DFT results

Q: What does DFT-LDA give for monoclinic PtSn2TiSe8 (No. 10)?
A: The electronic density of states near the Fermi level (within about 0.4 eV) is 0.337 states/eV per atom.

Task: estimate the PET-OMat-S (machine-learned potential) result for orthorhombic Sc2Y2Sb3Te (No. 65).
Answer: formation energy from the elements -1.09 eV/atom

Task: estimate the DFT (PBEsol) result for a (0 1 0)-oriented surface of monoclinic ordered Ga0.2Al0.8P0.4Sb0.6 (No. 8) (8.3 Å thick layer).
Answer: electron affinity χ 4.27 eV

Q: What does DFT-LDA give for Al substituting for Ni in Mg2Ni3B (R-3m) (1 in 12) (remark: doubtful: it includes the strain energy of another functional's geometry)?
A: The substitutional energy is 0.13 eV.

Q: What does PET-MAD-S 1.6 (machine-learned potential) give for a neutral Y-on-Al antisite in Y3PtAl3Si2 (P-62m) (27-atom cell, from the pure elements)?
A: The energy of formation is 1.20 eV.

Task: estimate the r2SCAN+D3(BJ) result for a Ti_Zr center in reidite (zirconium(IV) silicate) (1/4 substitution).
Answer: substitutional energy 2.48 eV

Task: estimate the r2SCAN+D3(BJ) result for a (1 1 0)-oriented surface of tetragonal AlCuIrRu (No. 99) (8.1 Å thick layer).
Answer: surface energy γ 2.65 J m-2

Q: What does r2SCAN meta-GGA give for a neutral Fe-on-Co antisite in FeCo2PtNi4 (P4mm) (32-atom cell)?
A: The electronic density of states near the Fermi level (within about 0.4 eV) is 0.802 states/eV per atom, the spin polarization around the Fermi energy is -62.21 %, the net magnetic moment of the simulation cell (spin only) is 39.9 μ_B and the max. atomic spin moment m_s is 2.995 μ_B.